r²SCAN predicts that CaPd6Si4 in P-6m2 has an elastic modulus c11 of 230 GPa, an elastic modulus c12 of 122 GPa, an elastic modulus c13 of 137 GPa, an elastic modulus c33 of 200 GPa and an elastic modulus c44 of 65.1 GPa. r²SCAN predicts that EuNiAl4Si2 in P4/mmm has a Ni NQCC (absolute value) of 2.92 MHz, a Ni NQR frequency ν_NQR (highest line) of 1.46 MHz, a Vzz(Al) of 2.45 ×10²¹ V/m², an EFG asymmetry parameter η at the Al site of 0.67, an Al NQCC (absolute value) of 8.68 MHz and an Al NQR frequency ν_NQR (highest line) of 2.42 MHz. r²SCAN gives Mg3RhAg2 in P4/mmm a bulk elastic modulus of 83 GPa. HSE predicts that Cs4K2SbAs in P-6m2 has a calculated direct band gap of 0.90 eV, a calculated Eg (with SOC) of 0.69 eV and a calculated smallest same-k valence-to-conduction gap with SOC of 0.76 eV. r²SCAN predicts that Ag12Sb4S13 in I-43m has a PDOS(EF) of silver 4d orbitals per eV per atom of Ag of 0.60, a PDOS(EF) of antimony 5s orbitals per eV per atom of Sb of 0.073, a PDOS(EF) of antimony 5p orbitals per eV per atom of Sb of 0.20 and a PDOS(EF) of sulfur 3p orbitals per eV per atom of S of 1.18. r²SCAN predicts that CaCu2Al10 in Fmmm has a closest Al–Al contact distance of 2.56 Å, a dNN(Cu–Al) of 2.56 Å and a dNN(Ca–Al) of 3.24 Å. r2SCAN+U predicts that La4Mo2O11 in P4_2/n has a cell volume per atom of 14 A^3/atom. r2SCAN+rVV10 shifted to the HSE06 gap gives Rb2Rh2USe6 in C2/m a calculated onset–gap separation (E_onset − E_gap) of 0.19 eV, a direct-transition absorption onset at α = 10 × 10⁴ cm⁻¹ of 2.40 eV, a direct absorption coefficient at 589 nm of 1.7 per μm and a maximum theoretical PV efficiency for a 0.5-micrometer-thick absorber (direct absorption only) of 22.7 %. r2SCAN+U gives CaMn3O(PO4)3 in P21/m a net magnetization of 0.6 μ_B/atom. r2SCAN+U+rVV10 gives MnBrF in P21/m a mean local plus induced spin moment per Mn atom of 5 Bohr magnetons. r²SCAN gives PTeO5 in Pnma an average P Bader charge of 3.88 e, an average Te Bader charge of 3.05 e and an average O Bader charge of -1.39 e. r²SCAN predicts that Ti5Ga2P2 in Cmce has a mean Bader basin volume V_Bader of Ti of 10.9 Å³, a mean Bader basin volume V_Bader of Ga of 23.1 Å³ and a mean Bader basin volume V_Bader of P of 19.2 Å³. HSE predicts that BaY2Se4 in Pnma has a calculated direct band gap of 2.16 eV and a calculated Eg (with SOC) of 2.08 eV. r2SCAN+rVV10 gives K2CuVS4 in Fddd a B/G ratio of 1.98, a speed of sound (longitudinal) of 4.00 km s⁻¹, a S-wave velocity VS of 2.20 km s⁻¹, a Debye-averaged speed of sound of 2.45 km s⁻¹, a Debye temperature (ΘD) of 253 K and a minimum lattice thermal conductivity κ_min of 0.56 W/mK. r²SCAN gives Ir2In2Ga in Ibam a cell volume per atom of 18 A^3/atom. r²SCAN predicts that BaSi(AsO4)2 in C2/m has a modulus of elasticity in shear of 52.9 GPa, a Young's modulus E of 129 GPa, a Poisson's coefficient ν of 0.22, a crystal density of 4.58 g cm⁻³, a bulk modulus (K) of 65.9 GPa and a universal anisotropy of 0.85.